Simulation summary

| crystal | space group | case | method | remark | Arrhenius activation energy at 300 °C of the net-transport (not tracer) diffusivity of Al (along a) [eV] | log10 of the net-transport (not tracer) diffusivity of Al in cm²/s at 100 °C (along a) | log10 of the net-transport (not tracer) diffusivity of Al in cm²/s at 300 °C (along a) | log10 of the net-transport (not tracer) diffusivity of Al in cm²/s at 400 °C (along a) |
|---|---|---|---|---|---|---|---|---|
| Al6 Re1 | Cmcm | at stoichiometry | RPBE + transition-state theory with r²SCAN vibrations | the same calculation in r2SCAN missed its lab check on diffusion in compounds; a lower path may exist | 1.83 | -27.0 | -18.3 | -16.0 |